First-principles data

CoNiSn2 (space group P21/m) by PBEsol -> density of states within about 0.2 eV of the Fermi level 0.642 states/eV per atom, shear modulus (Hill average) 27.55 GPa, Young's modulus (Hill average) 77.19 GPa, Poisson's ratio (Hill average) 0.401, longitudinal speed of sound in a polycrystal 4.251 km/s, transverse speed of sound in a polycrystal 1.728 km/s
Ru3Co2Rh3 (space group Pmm2) by PBEsol -> density of states within about 0.2 eV of the Fermi level 1.242 states/eV per atom, spin polarisation near the Fermi level 3.47 %, largest spin moment on one atom 1.235 μB
Y2WMoSi2C (space group Cm), +2% uniaxial strain along [001], other dimensions held by r2SCAN -> density of states within about 0.2 eV of the Fermi level 0.246 states/eV per atom, energy relative to the unstrained cell 4.890 meV/atom, uniaxial stress, positive in tension 4.435 GPa
WHf4C5 (space group R3m) by PBEsol -> density of states within about 0.2 eV of the Fermi level 0.490 states/eV per atom
Au3Co2Ti3 (space group No. 189), at 2 gigapascals by rMS-RPBEl -> density of states within about 0.2 eV of the Fermi level 0.698 states/eV per atom
Ni8Co (space group No. 139) by PBEsol -> density of states within about 0.2 eV of the Fermi level 1.363 states/eV per atom, spin polarisation near the Fermi level -75.92 %, largest spin moment on one atom 1.806 μB
NbVZrSb (space group No. 139) by r2SCAN+D3(BJ)-ATM -> density of states within about 0.2 eV of the Fermi level 0.752 states/eV per atom
VPt3 (space group Pm-3m) by LDA (remark: doubtful: the run may have ended in a false, metastable or unconverged electronic or spin state) -> density of states within about 0.2 eV of the Fermi level 1.853 states/eV per atom, mean Fermi velocity 1.843 10⁵ m/s, largest spin moment on one atom 0.001 μB [experiment: VPt3 (phase not stated): ordered moment = 1 μB (for V, 1.7 K, atomically ordered)]
In3Pt2 (space group No. 164) by vdW-DF3-opt2 -> density of states within about 0.2 eV of the Fermi level 0.264 states/eV per atom
Zn4AuBa5 (space group No. 123), +1.5% uniaxial strain parallel to [100] by BEEF-vdW -> density of states within about 0.2 eV of the Fermi level 0.929 states/eV per atom
ZrNbGa (space group I4/mmm), +3% uniaxial strain along [110] by LDA -> density of states within about 0.2 eV of the Fermi level 0.882 states/eV per atom
ScTa6Nb2 (space group P-3m1), +2% uniaxial strain along [11-20] by r2SCAN -> density of states within about 0.2 eV of the Fermi level 1.130 states/eV per atom, energy relative to the unstrained cell 2.739 meV/atom, uniaxial stress, positive in tension 2.651 GPa
AlRu6 (space group No. 148) by PBEsol -> density of states within about 0.2 eV of the Fermi level 1.194 states/eV per atom
WPd3Se5 (space group No. 146) by LDA -> density of states within about 0.2 eV of the Fermi level 0.515 states/eV per atom
BiIn (space group No. 129) by r2SCAN (remark: doubtful: the k-mesh, or the interpolation on it, may be too coarse) -> density of states within about 0.2 eV of the Fermi level 0.233 states/eV per atom, mean Fermi velocity 6.120 10⁵ m/s
Al2NiSr (space group No. 63) by PBEsol+SOC -> density of states within about 0.2 eV of the Fermi level 0.508 states/eV per atom